- Pd2LiSb [Fm-3m]: r²SCAN bulk modulus K 116 GPa
- PdLuLiGe [F-43m]: optB86b-vdW bulk modulus K 97 GPa
- In4Ni2Pt [R-3m]: SevenNet-l3i5 (machine-learned potential) bulk modulus K 94 GPa
- Al2Au3PdZr2 [P3m1]: MACE-MPA-0 (machine-learned potential) bulk modulus K 133 GPa
- Hf2CS MAX phase [P63/mmc]: r²SCAN bulk modulus K 187 GPa
- Sc2SbTe [Pmmn]: PBEsol bulk modulus K 70 GPa
- Bi2Hf6As [P-62m], on the lattice of Hf6Sb2As: PET-OMat-S (machine-learned potential) bulk modulus K 129 GPa
- MgCdSe2 [Amm2], on the lattice of MgCdTe2: PBEsol bulk modulus K 13 GPa
- InPd2Ti [P4/mmm]: HSE06 bulk modulus K 141 GPa
- GaRhW3V3 [R3]: PET-OMat-S (machine-learned potential) bulk modulus K 226 GPa
- BiCu3 [I4/mmm], on the lattice of Ni3Bi: PET-OMat-S (machine-learned potential) bulk modulus K 167 GPa
- Cs2SrZn2S4 [C2/m]: PET-MAD-S 1.6 (machine-learned potential) bulk modulus K 27 GPa
- Mg2CdZn2Se5 [I-4m2]: SevenNet-0 (machine-learned potential) bulk modulus K 49 GPa
- Zn3Sn [Pm-3m], on the lattice of SnNi3: LDA bulk modulus K 347 GPa
- AlHf3N [Cmcm]: PET-OMat-S (machine-learned potential) bulk modulus K 146 GPa; vs experimental value: AlHf3N (phase not stated): bulk modulus 149 GPa (ceramic)
- Al4B2N4AsP [Cm]: PBEsol bulk modulus K 175 GPa
- InCs2I5 [P4/mmm]: PBEsol bulk modulus K 10 GPa
- PtAl2Fe9 [P-3m1]: PET-OMat-S (machine-learned potential) bulk modulus K 141 GPa
- Pt2Ni3Ge4 [P3m1]: r²SCAN bulk modulus K 162 GPa
- Al2CoTi2 [R3m]: EAM (force field) bulk modulus K 90 GPa
- In3AgAs2S2 [P-4m2]: PBEsol bulk modulus K 60 GPa
- Al8Pb [I4/mmm], on the lattice of Al8Ge: PET-MAD-S 1.6 (machine-learned potential) bulk modulus K 119 GPa
- CuTa [P21/m], on the lattice of TaRh: r²SCAN bulk modulus K 142 GPa
- TaSiSe2 [P63/mmc]: r²SCAN bulk modulus K 70 GPa
- Ta5WCo4 [P4/mmm]: r²SCAN (remark: doubtful: a missing or small moment may come from starting with too little spin, or none) bulk modulus K 242 GPa
- SnCdZn2Co2 [Amm2]: MACE-MPA-0 (machine-learned potential) bulk modulus K 91 GPa
- Ga3ZnAu2 [Pn-3m]: optPBE-vdW bulk modulus K 55 GPa
- Cd2CoC10N4O8H14Cl4 [P-1]: r²SCAN bulk modulus K 20 GPa
- Bi2Ti3TaP2 [P3m1]: PBEsol bulk modulus K 122 GPa
- IrCoTi2Ge2 [Pmc21]: PET-OMat-S (machine-learned potential) bulk modulus K 171 GPa
- AlCuAgNi [Pmmm]: EAM (force field) (remark: doubtful: it relaxed to a cell whose proportions differ from the given one's by over 8%) bulk modulus K 119 GPa
- Fr3HF2 [P-3m1]: r²SCAN bulk modulus K 18 GPa